Computed values

- C21 Sc17 Ta4 Ti4(021) slab (P-1, #2): r²SCAN surface energy per unit area 2.08 J/m^2